tetragonal Al₃Hf (I4/mmm), unsupported Ø 0.79 nm nanowire with [110] axial orientation, made, D0₂₂ structure, 16 atoms per repeat, Al₁₂Hf₄, 300 K, current along the wire axis / r2SCAN meta-GGA (remark: not checked against measurements; magnetic here, unlike the bulk, perhaps spuriously; another spin state competes; very sensitive to the Fermi level) / G_ball: 1.66 G₀ / area-specific ballistic conductance G_bal/A: 0.263 ×10¹⁵ S/m² / bulk-normalized ballistic conductance per area: 0.565 / electrical conductivity normalized to the bulk value for the same constant relaxation time: 0.288 / ratio of majority-spin to total ballistic conductance: 34 %
a single Co adatom on Ag(111) under 1.5% of biaxial tension / DFT (PBEsol) (remark: the same calculation in r2SCAN+rVV10 missed its lab check on metal adatoms) / energy of adsorption from the free atom (negative for stable adsorption): -2.776 eV
Si3N4 on the polar faces of GaN, N atom (bonded to 1 N at 1.64 Å, 2 Si at 1.78 to 1.82 Å and 1 Ga at 2.06 Å; 2.7 Å from the defect's centre; 1.3 Å into the amorphous Si3N4 from the interface at the Ga face (0001) of GaN) at an N dangling bond (backed by two Si and one Ga) (charge +1; 1.3 Å into the amorphous Si3N4 from the interface at the Ga face (0001) of GaN) in a stack / r2SCAN ΔSCF on HSE06 geometries (remark: atoms' shifts narrowly missed their lab check; one small model of the interface; includes a wider rearrangement of the stack) / N 1s binding energy shift with respect to the same atom without the defect: 2.44 eV
baddeleyite-type HfO₂, Nᵢ-Sn_Hf, charge +2, spin 1/2, about C1 symmetry, nucleus: O with 1 N at 1.37 Å and 3 Hf at 2.24 to 2.41 Å, 1.37 Å from the atom with the most spin / r2SCAN on HSE06 geometries / ¹⁷O CQ: -11.9 MHz / N↑ − N↓ in the atom's Voronoi cell: 0.108 electrons
(100) silicon with a 2×1 dimer reconstruction and every dimer atom singly F-terminated, etch step (*Si)2(*SiF)SiF + CF3(g) → (*Si)(*SiF)SiF(CF3) + *Si• (CF3• breaking the Si-Si back bond), 1.18 nm² surface cell / r2SCAN+rVV10 (remark: not checked against measurements) / E_ads of the reactant (negative if bound): -0.30 eV / E(product) − E(separated reactants): -0.64 eV
ordered Hf₀.₅Zr₀.₅O₂ (Pc), Sr_Hf-Si_Hf, ferroelectric orthorhombic phase with alternating (001) planes of Hf and Zr, q = -2 / r2SCAN meta-GGA (remark: such values missed their lab check) / initial-state ΔBE(O 1s) vs. defect-free crystal (single atom at r = 4.1 Å from defect center): -0.72 eV / initial-state ΔBE(O 1s) vs. defect-free crystal (single atom at r = 4.2 Å from defect center): -0.60 eV
surface step Ni(CO)(ads) → Ni(ads) + CO(ads) on Ni₂Al₃(101̄1) with Al termination / r2SCAN+rVV10//rev-vdW-DF2 (remark: the same calculation in rev-vdW-DF2 missed its lab check) / ETS − EIS, with the adsorbed reactant as initial state: 1.10 eV
amorphous In-Ga-O with In:Ga = 1:1, O atom (bonded to 1 In and 2 Ga; 3.40 Å from the defect) at an O vacancy holding two H (charge +2; as one H on metal and a hydroxyl; the missing O was bonded to 3 Ga; nearest metals Ga at 1.9 Å, Ga at 2.0 Å, Ga at 2.4 Å, In at 3.3 Å and Ga at 3.3 Å) / HSE06 on r2SCAN geometries (remark: such values missed their lab check; a learned potential made the glass) / electric quadrupole coupling constant C_Q of the O-17 nucleus: 5.51 MHz
adsorbed MoO₂Cl₂ on clean anatase-TiO₂(001), non-dissociative adsorption, θ = 0.78 nm⁻² / ωB97M-V//r2SCAN+rVV10 (remark: not checked against measurements; partly dissociated, with a bond stretched by over 18%; the real surface's reconstruction is left out; the surface is metastable, as it has a lower form; a bond of the surface opens) / binding energy to the surface (negative if bound): -3.40 eV
amorphous In-Ga-Zn-O (In:Ga:Zn = 2:1:3), In atom (bonded to 6 O at 2.05 to 2.48 Å), quenched structure 7, no defects / HSE06 on r2SCAN geometries (remark: such values missed their lab check, which had only other elements; a learned potential made the glass) / ¹¹⁵In quadrupolar coupling constant C_Q: -371 MHz
aqueous cleavage of the Si-O bond of Si(OH)-O at a corner of the cube Si8O12, whose other corners bear H (a cluster model of SiO2) by HF, 3 additional explicit water molecules, 1 M etchant, associative mechanism / ωB97M-V/C-PCM//B3LYP-D4 (remark: this method missed its lab check; the change with temperature is unreliable) / log10 of the pseudo-first-order Eyring rate constant per bond in s⁻¹ at 80 °C and 1 mol/L etchant: -0.1
wurtzite AlN (P6₃mc), C_N-C_N, ground-state configuration in each charge state / r2SCAN meta-GGA (remark: the spin is unsure; not checked against measurements) / relaxation volume ΔV_rel of the +2 charge state, Fermi energy at the valence band edge: 11.9 Å³ / defect relaxation volume in charge state +2 at EF = E_CBM: 25.4 Å³ / biaxial strain coefficient of the formation energy ((001) plane, tensile strain positive) in charge state +2, Fermi energy at the valence-band maximum: -74 meV/% / minimum ∂E_form/∂ε over orientations, uniaxial tension along [100] with lateral relaxation, charge state +2, Fermi level at Ev: -42 meV/% / max. dE_f/dε over orientations (uniaxial stress ∥ [100], tensile ε > 0, q = +2, EF = E_VBM): 5 meV/%
bare Mo(110), band of the antisymmetric C-H stretch of CH3 bonded to Si (2 modes per cell) at the reacting site after the step SiMe3(NMe2) → SiMe3* + NMe2*, 1.1 nm² cell / rev-vdW-DF2 (remark: not checked against measurements; the product may have lower forms) / surface-normal component of the infrared intensity per cell: 4.1 km/mol
single Bi atom adsorbed at an A-type, square-microfaceted step of Zn(0001) / r2SCAN+rVV10 / E(step foot) − E(terrace): -1.136 eV
bare NiAl(110) surface, ordered monolayer of the carboxylic acid C12H25NO2 (R-COOH → RCOO* + ½ H2, R = 11-aminoundecyl), 4.33 molecules/nm², 1 per cell / BEEF-vdW on rev-vdW-DF2 geometries (remark: not checked against measurements) / monolayer formation energy per molecule from the uncoated substrate and the vapor (negative values favorable): -2.17 eV / work function of the bare surface: 4.90 eV
amorphous In-Ga-Zn-O (In:Ga:Zn = 1:3:6), Zn atom (neighbours O at 1.96, 1.98, 2.01, 2.08 and 2.28 Å; nearest metal Ga at 2.86 Å; 4.99 Å from the defect) at an O vacancy holding one H (charge 0; as H on metal; the missing O was bonded to 1 In, 1 Ga and 1 Zn; nearest metals Ga at 2.1 Å, Zn at 2.2 Å, In at 2.2 Å, Zn at 3.3 Å and Zn at 3.5 Å) / HSE06 on r2SCAN geometries (remark: a learned potential made the glass; it may ionize in a larger cell; this form is never the stable one in HSE06) / spin-up minus spin-down s-electron count in the atomic PAW sphere: 0.006 electrons / p-orbital spin population in the atom's PAW sphere: 0.003 electrons / d-projected spin population within the atomic PAW sphere: 0.000 electrons
O₂ adsorbed on Ru(0001) precovered with 1.3 cod per nm², 1.59 nm² cell, cod: 1,5-cyclooctadiene / rev-vdW-DF2 (remark: an adsorbed state may be short-lived; it may split as it lands) / nearest surface Ru distance from adsorbate O: 1.97 Å / O-O bond length of the adsorbed species: 1.45 Å
θ-CuAl₂ symmetric tilt grain boundary (112)[11̄0] with substitutional S on Cu sites, number of solute atoms per unit GB area = 1.21 nm⁻² / r2SCAN meta-GGA (remark: may include another fault beside the boundary; a lower structure may exist) / closest S-Al approach: 2.27 Å / normal expansion relative to the clean grain boundary: 0.06 Å
amorphous In2O3, O atom (bonded to 3 In at 2.03 to 2.09 Å), defect-free, quenched sample 5 / r2SCAN meta-GGA (remark: such values missed their lab check; a learned potential made the glass) / electric quadrupole coupling constant C_Q of the O-17 nucleus: 4.57 MHz / quadrupole asymmetry parameter η: 0.33
fluorine substituting for oxygen in amorphous indium gallium zinc oxide (In:Ga:Zn = 2:1:1), per-site values, averaged / r2SCAN meta-GGA (remark: a learned potential made the glass; not checked against measurements) / Fermi level, counted upwards from the conduction band minimum, at which the ion takes two electrons and parts into a neutral O vacancy and a distant ion (charge +1): 0.84 eV
monolayer SiS in the SnS structure, polar initial guess, then relaxed / r2SCAN meta-GGA (remark: not checked against measurements; another form is lower than the polar one) / in-plane lattice constant along armchair: 4.793 Å / lattice constant along the zigzag direction: 3.329 Å / distance between the top and bottom atomic planes: 2.51 Å / polar displacement of the metal atoms along the armchair direction: 0.881 Å
amorphous In-Zn oxide (In:Zn = 1:5), Zn atom (neighbours O at 1.86, 1.87 and 1.97 Å; nearest metal Zn at 2.91 Å; 2.49 Å from the defect) at an O vacancy (charge +2; the missing O was bonded to 4 Zn; nearest metals Zn at 1.9 Å, Zn at 2.2 Å, Zn at 2.5 Å, Zn at 2.5 Å and Zn at 3.3 Å) / HSE06 on r2SCAN geometries (remark: such values missed their lab check; a learned potential made the glass) / ⁶⁷Zn NMR quadrupolar coupling parameter C_Q: 52.7 MHz / quadrupole asymmetry parameter η: 0.55
rhombohedral perovskite LaAlO₃, V_O-V_O, charge 0, atom: Al with 4 O at 1.90 to 1.91 Å, 1.9 Å from the defect / HSE06 ΔSCF on r2SCAN geometries (remark: such values missed their lab check, which had only other elements) / EB(Al 2p) − EB(Al 2p, perfect crystal): -1.01 eV
clean (11̄02) face of α-phase Al₂O₃, etch step CF3I(g) → CF3 (on 1 Al and 1 O) + I (on 2 Al) (CF3I breaking its C-I bond), 1.22 nm² surface cell / r2SCAN+rVV10 / iodine–carbon separation in the transition state for the bond that breaks: 2.72 Å / lower bound on the imaginary frequency of the transition state: 284 cm⁻¹
ligand exchange reaction [Zr(H₂PO₄)(OH)(H₂O)₆]²⁺ + H₃PO₄ → [Zr(H₂PO₄)₂(H₂O)₆]²⁺ + H₂O in water, ligand, in any protonation state: phosphate / r2SCAN-D4/SMD//B3LYP-D4 with no outer waters (remark: not checked against measurements, and ωB97M-V/SMD's mean absolute error on binding constants is 9.3 log units) / log K value for the reaction at 25 °C: 8.0
F-decorated V_O near the interface between the (100) face of orthorhombic Hf₀.₅Zr₀.₅O₂ and amorphous Al₂O₃, 0.0 Å deep in a-Al₂O₃, measured from interface 1 / HISS (remark: one site in one model; not checked against measurements) / binding energy Eb referenced to an isolated F atom, positive for a bound state, with the defect charge unchanged at +1: 6.82 eV / binding energy Eb referenced to an isolated F atom, positive for a bound state, with the defect charge unchanged at 0: 6.01 eV / binding energy Eb referenced to an isolated F atom, positive for a bound state, with the defect charge unchanged at -1: 6.04 eV / binding energy (positive if bound) relative to a free F atom (Fermi level at the CBM of orthorhombic Hf0.5Zr0.5O2): 6.04 eV
gaseous Et2O, name: diethyl ether / binary-encounter-Bethe (BEB) theory on G0W0 levels//ωB97X-D3(BJ) (remark: not checked against measurements) / total electron-impact ionization cross section Q_ion(100 eV): 13.3 Å² / total electron-impact ionization cross section Q_ion(200 eV): 10.7 Å² / total electron-impact ionization cross section Q_ion(500 eV): 6.31 Å² / total electron-impact ionization cross section Q_ion(1000 eV): 3.83 Å²
diffusion of the Ni vacancy along the coincidence interface of Pnma NiSi(010) with two sheets of graphene, matched at 4:21 surface cells, rotated by 12.6°, graphene strained by 2.4% and 1% / RPBE+D4 (remark: the same calculation in r2SCAN missed its lab check; an idealized interface; may depend on the cell's width) / E_seg relative to the same defect in bulk NiSi (negative = bound): -1.57 eV
reactant adduct in the vapor-phase ligand-exchange step InH₂(CH₃) + AlH₃ → InH₃ + AlH₂(CH₃), singlet spin state / PW6B95-D3(BJ)//ωB97X-D3(BJ) (remark: not checked against measurements) / enthalpy minus the summed enthalpies of the isolated reactants, all at 298 K: -123.5 kJ/mol
α-PdCl₂ (110) surface, top Pd atom (originally bonded to 4 Cl) carrying 2 THF, 1.55 nm² surface cell / r2SCAN+rVV10 (remark: a state may be metastable) / Bader atomic charge of Pd: 0.83 e / summed ligand Bader charge: 0.27 e / outward displacement of the Pd atom: 1.44 Å / shortest Pd–surface bond length: 2.28 Å / Nb(Pd–surface), remaining: 2
intermediate in aqueous OH⁻ etching of the Si-N bond of Si(NH₂)₂(OH)-NHSiH₃, a silicon nitride cluster model, 2 further explicit waters, etchant at 1 mol/L, associative path; at this point: adduct / ωB97M-V/SMD//B3LYP-D4 / Si-N Wiberg bond order (bond to the leaving group): 0.69 / partial charge on the central Si from IAO population analysis: 1.74 e / IAO charge on the leaving N: -1.19 e
β-PbF₂ (111) facet, ligand transfer F* + SiHCl(CH3)2 → Cl* + SiHF(CH3)2, which hands Cl to a top Pb atom (originally bonded to 7 F), 1.35 nm² surface cell / ωB97M-V//r2SCAN+rVV10 (remark: not checked against measurements; may include a rearrangement of the surface) / E(adsorbed products) − E(separated reactants): -1.24 eV